Compound, Symmetry, Functional, Result
BeGe2N4Zn, #31, "a calculation of effective masses (r2SCAN on HSE06's structure, without spin-orbit coupling)", "electron mass in the lightest direction 0.24 mₑ; electron mass in the heaviest direction 0.31 mₑ; density-of-states mass of the electrons 0.27 mₑ; electrons' distance to the next band at their edge 1.65 eV; electrons' least distance to the next band, among the states near their edge 1.51 eV; distance from the electrons' edge to the other spin's 0.00 eV"
celestine (strontium sulfate), #62, DFT (r2SCAN), "electron mass in the lightest direction 0.48 mₑ; electron mass in the heaviest direction 0.51 mₑ; electrons' distance to the next band at their edge 1.02 eV; electrons' least distance to the next band, among the states near their edge 0.88 eV; distance from the electrons' edge to the other spin's 0.00 eV; hole mass in the lightest direction 2.17 mₑ"
As4Ga3LiZn, #111, DFT (r2SCAN), "electron mass in the lightest direction 0.06 mₑ; electron mass in the heaviest direction 0.06 mₑ; electrons' distance to the next band at their edge 0.79 eV; electrons' least distance to the next band, among the states near their edge 0.70 eV; distance from the electrons' edge to the other spin's 0.00 eV; hole mass in the lightest direction 0.32 mₑ"
Ag2GeHgS4, #7, DFT (r2SCAN), "electron mass in the lightest direction 0.14 mₑ; electron mass in the heaviest direction 0.16 mₑ; electrons' distance to the next band at their edge 1.35 eV; electrons' least distance to the next band, among the states near their edge 1.25 eV; distance from the electrons' edge to the other spin's 0.00 eV; hole mass in the lightest direction 1.06 mₑ"
BaLu2O7Pr2, #4, DFT (r2SCAN), "electron mass in the lightest direction 1.49 mₑ; electron mass in the heaviest direction 15.03 mₑ; electrons' distance to the next band at their edge 0.25 eV; electrons' least distance to the next band, among the states near their edge 0.00 eV; distance from the electrons' edge to the other spin's 0.00 eV; hole mass in the lightest direction 1.24 mₑ"
Cd8Mg27SnTe36, #115, DFT (r2SCAN), "electron mass in the lightest direction 0.22 mₑ; electron mass in the heaviest direction 0.26 mₑ; electrons' distance to the next band at their edge 0.32 eV; electrons' least distance to the next band, among the states near their edge 0.25 eV; distance from the electrons' edge to the other spin's 0.00 eV; hole mass in the lightest direction 1.05 mₑ"
Be2GaN4P, #62, DFT (r2SCAN), "electron mass in the lightest direction 0.29 mₑ; electron mass in the heaviest direction 0.65 mₑ; electrons' distance to the next band at their edge 0.57 eV; electrons' least distance to the next band, among the states near their edge 0.44 eV; distance from the electrons' edge to the other spin's 0.00 eV; hole mass in the lightest direction 1.23 mₑ"
BeS2Zn, #31, DFT (r2SCAN), "electron mass in the lightest direction 0.26 mₑ; electron mass in the heaviest direction 0.90 mₑ; electrons' distance to the next band at their edge 0.61 eV; electrons' least distance to the next band, among the states near their edge 0.61 eV; distance from the electrons' edge to the other spin's 0.00 eV; hole mass in the lightest direction 0.30 mₑ"
Al6Be8Ge2Mg3N16, #164, DFT (r2SCAN), "electron mass in the lightest direction 0.34 mₑ; electron mass in the heaviest direction 0.51 mₑ; density-of-states mass of the electrons 0.38 mₑ; electrons' distance to the next band at their edge 0.53 eV; electrons' least distance to the next band, among the states near their edge 0.39 eV; distance from the electrons' edge to the other spin's 0.00 eV"
PbGd15O24, R-3, DFT (r2SCAN), "electron mass in the lightest direction 4.96 mₑ; electron mass in the heaviest direction 5.12 mₑ; electrons' distance to the next band at their edge 2.02 eV; electrons' least distance to the next band, among the states near their edge 1.87 eV; distance from the electrons' edge to the other spin's 0.01 eV; hole mass in the lightest direction 11.67 mₑ"
As4MoTe4W, #51, DFT (r2SCAN), "electron mass in the lightest direction 0.44 mₑ; electron mass in the heaviest direction 0.76 mₑ; electrons' distance to the next band at their edge 0.31 eV; electrons' least distance to the next band, among the states near their edge 0.00 eV; distance from the electrons' edge to the other spin's 0.00 eV; hole mass in the lightest direction 1.30 mₑ"
Al3CaO7Sc, #2, "a calculation of effective masses (r2SCAN on HSE06's structure, without spin-orbit coupling)", "electron mass in the lightest direction 0.46 mₑ; electron mass in the heaviest direction 0.55 mₑ; density-of-states mass of the electrons 0.50 mₑ; electrons' distance to the next band at their edge 0.91 eV; electrons' least distance to the next band, among the states near their edge 0.78 eV; distance from the electrons' edge to the other spin's 0.00 eV"
AlNb10O40ReSr8Tl4, #83, DFT (r2SCAN), "electron mass in the lightest direction 0.94 mₑ; electrons' distance to the next band at their edge 0.72 eV; electrons' least distance to the next band, among the states near their edge 0.61 eV; distance from the electrons' edge to the other spin's 0.00 eV; hole mass in the lightest direction 5.18 mₑ; holes' distance to the next band at their edge 0.00 eV"
Ag2Al6AsP3S4, Pm, DFT (r2SCAN), "electron mass in the lightest direction 0.33 mₑ; electron mass in the heaviest direction 2.65 mₑ; electrons' distance to the next band at their edge 0.36 eV; electrons' least distance to the next band, among the states near their edge 0.15 eV; distance from the electrons' edge to the other spin's 0.00 eV; hole mass in the lightest direction 0.32 mₑ"
SbO(AsO4), P212121, DFT (r2SCAN), "electron mass in the lightest direction 0.40 mₑ; electron mass in the heaviest direction 0.48 mₑ; electrons' distance to the next band at their edge 2.04 eV; electrons' least distance to the next band, among the states near their edge 1.71 eV; distance from the electrons' edge to the other spin's 0.00 eV; hole mass in the lightest direction 2.74 mₑ"
Si16C15N, Pm, DFT (r2SCAN), "electron mass in the lightest direction 0.27 mₑ; electron mass in the heaviest direction 2.48 mₑ; electrons' distance to the next band at their edge 0.05 eV; electrons' least distance to the next band, among the states near their edge 0.01 eV; distance from the electrons' edge to the other spin's 0.00 eV; hole mass in the lightest direction 0.37 mₑ"
BiO36Pb17Ti6, #8, r2SCAN+rVV10, "electron mass in the lightest direction 1.60 mₑ; electrons' distance to the next band at their edge 0.65 eV; electrons' least distance to the next band, among the states near their edge 0.65 eV; distance from the electrons' edge to the other spin's 0.00 eV; hole mass in the lightest direction 4.47 mₑ; holes' distance to the next band at their edge 0.06 eV"
Lu2O7Pr2Sr, #4, DFT (r2SCAN), "electron mass in the lightest direction 0.84 mₑ; electron mass in the heaviest direction 4.64 mₑ; electrons' distance to the next band at their edge 0.49 eV; electrons' least distance to the next band, among the states near their edge 0.04 eV; distance from the electrons' edge to the other spin's 0.00 eV; hole mass in the lightest direction 1.13 mₑ"
Ba8Bi8AtCl39, P2, DFT (r2SCAN), "electron mass in the lightest direction 0.17 mₑ; electrons' distance to the next band at their edge 0.07 eV; electrons' least distance to the next band, among the states near their edge 0.07 eV; distance from the electrons' edge to the other spin's 0.00 eV; hole mass in the lightest direction 0.57 mₑ; hole mass in the heaviest direction 19.77 mₑ"
FeNi23O30Zn6, #8, r2SCAN+U, "electron mass in the lightest direction 0.30 mₑ; electron mass in the heaviest direction 0.31 mₑ; electrons' distance to the next band at their edge 0.72 eV; electrons' least distance to the next band, among the states near their edge 0.57 eV; distance from the electrons' edge to the other spin's 0.02 eV; holes' distance to the next band at their edge 1.07 eV"